Simulation summary

[r²SCAN] a-In–Ga–Zn–O with cation ratio In:Ga:Zn = 2:3:1, O atom (neighbours Ga at 1.82 Å (which has 4 O), In at 2.06 Å (6 O), In at 2.20 Å (4 O); 2.41 Å from the defect) at an O vacancy with one H 2.6 Å away (charge -1; as H on metal; the missing O was bonded to 3 In; the metals nearest to the vacant site are In at 1.5 Å, In at 2.0 Å, In at 2.3 Å, Ga at 3.1 Å and Zn at 3.2 Å) (remark: not checked against measurements; a learned potential made the glass; metals trap two of the electrons, and in HSE06 such forms are almost never as stable as charge +1; without the cell's charged background, about 0.2 eV higher per unit of positive charge; with the core hole its sign may differ): O 1s BE shift (initial state only) vs. mean O BE of the defect-free film = -0.66 eV, initial-state O 1s core-level binding energy shift relative to the same atom in the defect-free structure = -0.67 eV
[r²SCAN] PdSi [Pnma], free-standing 0.87 nm diameter [010] nanowire, 14 atoms per repeat, as Pd7Si7: proportion of bulk bonds up to 2.93 Å long missing from the unrelaxed as-cut structure = 30 %, proportion of under-coordinated atoms in the unrelaxed, as-cut geometry = 79 %
[TASK on r²SCAN geometries] SiGe (F-43m) with O on 3.12% of the Ge sites (7.3×10²⁰ cm⁻³), ordered alloy, periodic array of neutral dopants, at the undoped r2SCAN lattice, site symmetry mm2, no spin-orbit coupling (remark: not checked against measurements; one dopant per cell can't show mixed charge states): host-band free-carrier density normalised to the dopant density = 0.00
[r²SCAN+rVV10] Si₀.₅Ge₀.₅(100)(2×1) with two H per dimer (one on each atom), etch step (*Ge)(*Si)(*SiH)GeH + H2O2(g) → (*Ge)(*SiH)GeH(OH) + *Si(OH) (H2O2 breaking the Ge-Si back bond), at the Ge initially bonded to H (1.54 Å), Si (2.40 Å), Si (2.46 Å) and Ge (2.44 Å), breaking its 2.40 Å bond, 1.22 nm² cell (remark: its k-points omit Γ, so the gap may be too wide; one random arrangement of the alloy): highest occupied orbital energy of the initial slab on the absolute vacuum scale = -5.06 eV, pre-reaction lowest unoccupied energy level of the slab with respect to vacuum = -3.38 eV, vacuum-aligned highest occupied level of the product slab, free of gaseous products = -4.85 eV, vacuum-aligned lowest unoccupied level of the product slab, free of gaseous products = -3.13 eV
[LAK on r²SCAN geometries] a-In–Ga–Zn–O with cation ratio In:Ga:Zn = 1:1:4, O atom (neighbours Zn at 1.95 Å (which has 4 O), In at 2.12 Å (4 O), In at 2.15 Å (4 O), Zn at 2.26 Å (4 O); 2.56 Å from the defect) at an O vacancy (charge 0; the missing O was bonded to 1 In, 1 Ga and 2 Zn; nearest metals Ga at 1.6 Å, Zn at 1.7 Å, In at 2.1 Å, Zn at 2.6 Å and Ga at 3.3 Å) (remark: such values missed their lab check; a learned potential made the glass): C_Q (e²qQ/h) of ¹⁷O = -2.65 MHz, electric-field-gradient (EFG) asymmetry η = 0.76
[RPBE on r²SCAN geometries] CoSi₂ [Fm-3m, #225], Ir dopant on a Co site (remark: not checked against measurements): solution energy of Ir relative to bulk Ir and bulk Co = 0.01 eV
[rev-vdW-DF2] O* on Ru(0001), O coverage 10.5 atoms/nm² (6 per cell), most weakly bound adatom at its most stable site, the rest staying adsorbed: greatest distance moved by a host atom under the combined influence of the cell's O atoms = 0.14 Å, energy cost of the host-lattice distortion caused by all O atoms in the cell together = 0.59 eV
[r²SCAN] HfB₂ [P6/mmm, #191], Zn dopant on a B site (remark: not checked against measurements; may not be converged with the cell's size): solution energy of Zn relative to bulk Zn and bulk B = 3.05 eV
[RPBE//rev-vdW-DF2] reaction Pt(CH3)2(cod)(g) → Pt(s) + 11/2 C(s) + 9/2 CH4(g), cod: 1,5-cyclooctadiene (remark: this method missed its lab check, putting depositions too far uphill): electronic energy change of the reaction, ΔE = -4.20 eV, reaction free energy ΔG(T = 200 °C, pi = 1 bar for each gas) = -6.66 eV, reaction free energy ΔG(T = 300 °C, pi = 1 bar for each gas) = -7.12 eV, reaction free energy ΔG(T = 400 °C, pi = 1 bar for each gas) = -7.56 eV
[PBEsol ΔSCF on r²SCAN+rVV10 geometries] OH-terminated m-HfO₂(-111) (terminal OH: 2.3 nm⁻², bridging OH: 2.3 nm⁻²), C atom (in C13H17HfO; bonded to 3 C and Hf; one of 2 alike) of the adsorbed product of the step O-H* + Hf(MeCp)2Me(OMe) → O-Hf(MeCp)2(OMe)* + CH4, at a coverage of 0.76/nm² (remark: not checked against measurements; the product may have lower forms): core-level C 1s binding-energy shift (relative to C bonded to 3 C and Hf in gaseous Hf(MeCp)2Me(OMe)) = -0.13 eV
[r²SCAN ΔSCF] amorphous In-Ga-Zn oxide (In:Ga:Zn = 10:1:1), In atom (neighbours O at 2.05, 2.06, 2.13, 2.24 and 2.25 Å; nearest metal In at 3.10 Å; 3.58 Å from the defect) at an O vacancy (charge +2; the missing O was bonded to 2 In and 1 Ga; nearest metals Ga at 1.3 Å, In at 2.4 Å, In at 2.5 Å, Zn at 2.9 Å and In at 3.3 Å) (remark: not checked against measurements; a learned potential made the glass; includes a lasting rearrangement of the glass; without the cell's charged background, about 0.2 eV higher per unit of positive charge): In 3d BE shift vs. mean In BE of the defect-free film = -0.17 eV
[r²SCAN] amorphous In-Ga-Zn oxide (In:Ga:Zn = 1:4:1), In atom (bonded to 6 O; 3.96 Å from the defect) at interstitial H (charge +1; as a hydroxyl; nearest metals Ga at 2.4 Å, In at 2.7 Å, Ga at 3.0 Å, Zn at 3.1 Å and Ga at 3.4 Å) (remark: such values missed their lab check, which had only other elements; a learned potential made the glass; the sign means little, as η is near 1): ¹¹⁵In C_Q = 136 MHz, electric-field-gradient (EFG) asymmetry η = 0.90
[HISS] InGaZnO4 [P2/m], W on In's site next to a vacancy of Ga, with its cations ordered, on the In site with 6 O neighbours at a mean 2.19 Å, net spin 1 μB at charge +1 and 0 μB at charge 0, in a metastable form at charge +1 (remark: the same atoms are lower as another defect; such values missed their lab check): emission linewidth at 0 K for electron capture by the +1 charge state = 0.48 eV
[r²SCAN+rVV10] Gd-substituted polar orthorhombic HfO₂ with Gd on 6.25% of cation sites and 1.56% of the O sites vacant to compensate it, ε = +1% (biaxial), (111) film, Hf₃₀Gd₂O₆₃ SQS supercell, uniform P reversal, spacer and polar layers trading places: mean displacement of the anion sublattice relative to the cation sublattice = 0.511 Å, path-averaged dynamical charge of the anion = -1.94 e
[PW6B95-D3(BJ)//ωB97X-D3(BJ)] gas-phase formation of BBr₂Cl and SiBr(CH₃)₃ from BBr₃ and SiCl(CH₃)₃ via ligand exchange (remark: not checked against measurements): enthalpic barrier at 298 K from infinitely separated reactants along the singlet reaction path = 96.4 kJ mol⁻¹
[rev-vdW-DF2] Si₂Cl₆* → SiCl₂SiCl₃* + Cl* step on a NiSi(111) slab with Ni/Si termination and 1.9 Me-amd per nm² already adsorbed, 1.54 nm² cell, Me-amd: N,N'-dimethylacetamidinate (remark: this method missed its lab check on clean surfaces' barriers; the search may have missed a lower arrangement of the layer): intrinsic activation energy of the surface step, from the adsorbed reactant = 0.52 eV, apparent activation barrier, referenced to the gas-phase reactant = -0.16 eV
[r²SCAN on HSE06 geometries] 3C-SiC [F-43m], Mn on Si's site, 3C polytype, charge +1, spin 1, about Td symmetry, nucleus: Si with 4 C at 1.88 to 1.91 Å, 3.1 Å from the atom with the most spin, mean of 12 alike (remark: may be spin-contaminated): Voronoi spin population of the atom = 0.011 electrons
[GGA-PBEsol] low-cristobalite SiO₂(101) (single-silanol coverage: 4.9 nm⁻²), band of the Mo-N stretch of N bonded to two C and Mo (3 modes per cell) at the reacting site before the step O-Mo(NMe2)3* → O-MoH(NMe2)2* + MeN=CH2 (earlier: Mo(NMe2)4 binds at O-H and loses NMe2 as HNMe2), cell area 1.6 nm² (remark: not checked against measurements; less sure, as it couples to atoms that were held): IR band intensity per simulation cell (electric field along the surface normal) = 15 km/mol
[r²SCAN] a-Ga-Zn-O (cation ratio Ga:Zn = 5:1), Zn atom (bonded to 4 O; 3.80 Å from the defect) at an O vacancy holding one H (charge +1; as H on metal; the missing O was bonded to 3 Ga; nearest metals Ga at 1.7 Å, Ga at 2.3 Å, Ga at 2.5 Å, Ga at 2.9 Å and Ga at 3.3 Å) (remark: such values missed their lab check; a learned potential made the glass; the sign means little, as η is near 1): ⁶⁷Zn quadrupolar coupling constant C_Q = 15.3 MHz, electric-field-gradient (EFG) asymmetry η = 0.91
[r²SCAN+rVV10//rev-vdW-DF2] adlayer of EtCp on Al-terminated NiAl(100), surface cell area 1.0 nm² (remark: not checked against measurements): E_form per adsorbate (mean, 1.0 nm⁻², reference states CH₄(g), H₂(g)) = 5.46 eV, E_form per adsorbate (mean, 2.0 nm⁻², reference states CH₄(g), H₂(g)) = 5.56 eV, E_form per adsorbate (mean, 3.0 nm⁻², reference states CH₄(g), H₂(g)) = 5.76 eV, E_form per adsorbate (mean, 4.0 nm⁻², reference states CH₄(g), H₂(g)) = 6.53 eV
[G0W0@r²SCAN + r²SCAN relaxation energies] cubic AlP, Re dopant on an Al site (remark: spin-orbit coupling matters here, and is left out; less sure for a partly filled d or f shell; not converged with the cell's size; not checked against measurements): (+1/0) charge transition level above the VBM = 1.22 eV
[HSE] near-interface oxygen vacancy in the HfO₂/Ga-terminated GaAs(001) stack, 0.4 Å into the amorphous HfO2 from interface 2, the lower cation-terminated (001) face of GaAs against HfO2, at a site bonded to 2 Ga + 1 Hf (remark: one site in one model; a lower structure may be missing; this method missed its lab check): Et − Ev (+2/0), GaAs = 0.08 eV, trap level (+2/0) below EC of GaAs = 1.17 eV, defect level (+2/0) above EV of a-HfO₂ = 2.27 eV, thermodynamic transition level (+2/0), energy below the conduction band minimum of amorphous HfO₂ = 3.28 eV
[r²SCAN] Cl at the Σ17 (530)[001] STGB in bcc W, most energetically favourable interstice, solute density of one atom per 0.88 nm² (remark: this method missed its lab check): segregation energy from substitutional solution in bulk tungsten (negative when the solute is bound) = -2.57 eV
[TASK] N vacancy near the interface of SiO2 on Si3N4 (model 2), site in the amorphous Si₃N₄ film, 6.3 Å off interface 2, CN = 3 (Si) (remark: one site in one model; the glass itself may hold the carrier; its rebonding leaves an atom further out short of a bond; the same calculation in HSE06 missed its lab check): defect level (+3/+2) above EV of a-Si₃N₄ = 0.16 eV
[HSE06 on r²SCAN geometries] a-In-Zn-O (cation ratio In:Zn = 2:1), O atom (bonded to 2 In and 2 Zn; 3.24 Å from the defect) at an O vacancy holding one H (charge -1; as H on metal; the missing O was bonded to 3 In; nearest metals In at 1.8 Å, In at 2.0 Å, In at 3.0 Å, In at 3.5 Å and Zn at 3.5 Å) (remark: such values missed their lab check; a learned potential made the glass; it may ionize in a larger cell; metals trap two of the electrons, and in HSE06 such forms are almost never as stable as charge +1; includes a lasting rearrangement of the glass): C_Q (e²qQ/h) of ¹⁷O = 2.40 MHz
[r²SCAN+rVV10//rev-vdW-DF2] the reaction SiH2I2* → SiHI2* + H* on Si-terminated PtSi(011) (axes b < a < c) precovered with 15.8 Si per nm², 1.58 nm² cell (remark: the same calculation in rev-vdW-DF2 missed its lab check on clean surfaces' barriers; the search may have missed a lower arrangement of the layer): intrinsic activation energy of the surface step, from the adsorbed reactant = 0.52 eV, apparent activation barrier, referenced to the gas-phase reactant = -0.11 eV
[rev-vdW-DF2 on r²SCAN+rVV10 geometries] silicon-rich hydrogenated amorphous silicon nitride (SiN:H) with 13% H (modelled as Si52N56H16), reaction Si-H + HBr → Si-Br + H2 of one molecule with one Si-H bond, at one 1.5 Å bond picked for a low transition state and for a low product, with the attacked Si bonded to 1 H, 2 N and 1 Si, and the leaving H to 1 Si (remark: the same calculation in r2SCAN+rVV10 missed its lab check on reaction energies; the glass is a bond-switching model): energy change on reaction (starting from the free gas and the empty glass, by-product lost to the gas phase, negative if energetically favoured) = -1.39 eV
[optB88-vdW//rev-vdW-DF2] SiH₃SiH₂ adsorbed on the Si-terminated (111) face of NiSi₂ after preadsorption of 5.2 CH₂CHCH₂ species per nm², surface cell area 1.15 nm² (remark: the same calculation in rev-vdW-DF2 missed its lab check on clean surfaces; the surface itself rearranges; the layer rearranges into a higher form than its reference, and a lower one may exist; the layer has a lower arrangement that the search missed; the search may have missed a lower arrangement of the layer): formation energy ΔEf with respect to gaseous SiH₄ and H₂ = 0.10 eV, change in E_ads with respect to the pristine surface (positive = less strongly bound) = 0.85 eV
[RPBE on r²SCAN geometries] IrO₂ [P4₂/mnm, #136], Y diffusing by the vacancy mechanism, Ir-site species + V_Ir pair, chemical-potential range cut off by elemental precipitation or spontaneous vacancies, stability against other compounds not imposed (remark: the same calculation in r2SCAN missed its lab check; a structure wasn't relaxed in its final electronic state; diffusion in real samples may be far faster): Q with thermal equilibrium vacancies (Ir-rich limit) = 6.19 eV, Q with thermal equilibrium vacancies (O-rich limit) = 4.36 eV
[r²SCAN on HSE06 geometries] monoclinic ZrO2 [P21/c], Nb on Zr's site next to Sc on Zr's site, charge +1, spin 1/2, about C1 symmetry, nucleus: Sc with 7 O at 2.12 to 2.31 Å, part of the defect, 2.2 Å from the atom with the most spin (remark: transition-metal guests' couplings missed their lab check; a lower, rearranged state exists): ⁴⁵Sc isotropic hfc constant = -13.9 MHz, anisotropic hyperfine constant b of ⁴⁵Sc (A∥ = a + 2b) = 0.43 MHz
[HSE] zincblende ZnSe, Ge dopant on a Zn site, M_tot = 0 μ_B at q = +2, M_tot = 1 μ_B at q = +1 (remark: such values missed their lab check): E(q = +2, Req of q = +1) − E(q = +2, Req of q = +2) = 0.55 eV, Huang–Rhys S of the final charge state +2 after a vertical transition at the geometry of charge state +1 = 24, effective mode energy in charge state +2, one-dimensional +2/+1 configuration coordinate = 22 meV, E(q = +1, Req of q = +2) − E(q = +1, Req of q = +1) = 0.58 eV, Huang–Rhys S of the final charge state +1 after a vertical transition at the geometry of charge state +2 = 28, effective mode energy in charge state +1, one-dimensional +2/+1 configuration coordinate = 20 meV
[HISS] beta-Si₃N₄, Ti dopant on a Si site complexed with a N vacancy, N site with Si coordination number 3 and average bond distance 1.73 Å, supercell moment 1 μB for charge 0, 0 μB for charge -1 (remark: a lower electronic state was found; such values missed their lab check): emission linewidth at 0 K for electron capture by the 0 charge state = 0.60 eV, emission FWHM at 0 K for hole capture in charge state -1 = 0.56 eV